Computed values

According to DFT (r2SCAN), a random alloy of Y0.25Mg0.75B2 (P6/mmm) has a mixing energy of 19.1 meV/atom, an interaction parameter of 0.305 eV per shared site, a density of 3.34 g/cm³ and a volume above Vegard's law of 1.4 %.
At the DFT (r2SCAN) level, a random alloy of CuW0.25Mo0.75O4 (P-1) shows a mixing energy of 0.2 meV/atom, an interaction parameter of 0.007 eV per shared site, a net spin moment of 0.00 μB/atom, a density of 6.10 g/cm³ and a volume above Vegard's law of 0.0 %.
At the r2SCAN+U level, a random alloy of V0.25Ir0.75O2 (P42/mnm) shows a mixing energy of 5.5 meV/atom, an interaction parameter of 0.088 eV per shared site, a net spin moment of 0.13 μB/atom, a density of 10 g/cm³ and a volume above Vegard's law of 0.3 %.
According to DFT (r2SCAN), a random alloy of LaRh0.5Pt0.5 (Cmcm) has a mixing energy of -9.1 meV/atom, an interaction parameter of -0.073 eV per shared site, a density of 9.77 g/cm³ and a volume above Vegard's law of 0.0 %.
At the DFT (r2SCAN) level, a random alloy of La3Ir0.875Ta0.125O7 (Cmcm) shows a mixing energy of -2.5 meV/atom, an interaction parameter of -0.256 eV per shared site, a density of 7.42 g/cm³ and a volume above Vegard's law of 0.5 %.
According to DFT (r2SCAN), a random alloy of Ti2Ga0.75Sn0.25C (P6_3/mmc) has a mixing energy of -16.3 meV/atom, an interaction parameter of -0.347 eV per shared site, a density of 5.66 g/cm³ and a volume above Vegard's law of 0.0 %.
According to r2SCAN+U, a random alloy of CaMo0.5Mn0.5O3 (Pnma) has a mixing energy of -37.1 meV/atom, an interaction parameter of -0.743 eV per shared site, a net spin moment of 0.00 μB/atom, a density of 4.67 g/cm³ and a volume above Vegard's law of 4.5 %.
At the DFT (r2SCAN) level, a random alloy of Gd2Si0.375Ge0.625O5 (P2_1/c) shows a mixing energy of 4.0 meV/atom, an interaction parameter of 0.138 eV per shared site, a net spin moment of 0.00 μB/atom, a density of 6.98 g/cm³ and a volume above Vegard's law of 0.1 %.
According to DFT (r2SCAN), a random alloy of Hf0.75Y0.25IrGe (Pnma) has a mixing energy of 17.3 meV/atom, an interaction parameter of 0.277 eV per shared site, a density of 13.75 g/cm³ and a volume above Vegard's law of -0.2 %.
According to r2SCAN+U, a random alloy of YTi0.5Fe0.5O3 (Pnma) has a mixing energy of -60.1 meV/atom, an interaction parameter of -1.202 eV per shared site, a net spin moment of 0.00 μB/atom, a density of 5.42 g/cm³ and a volume above Vegard's law of 0.9 %.
According to r2SCAN+rVV10, a random alloy of GeSe0.625Te0.375 (Pnma) (remark: The semilocal gap was 0.10 eV narrower at other k-points than at the end members' valleys, so the gap is too wide by about that) has a mixing energy of 17.4 meV/atom, an interaction parameter of 0.148 eV per shared site, a density of 5.52 g/cm³ and a volume above Vegard's law of 3.0 %.
At the DFT (r2SCAN) level, a random alloy of Mo0.75W0.25O3 (P2_1/c) shows a mixing energy of 2.7 meV/atom, an interaction parameter of 0.057 eV per shared site, a density of 5.15 g/cm³ and a volume above Vegard's law of -0.2 %.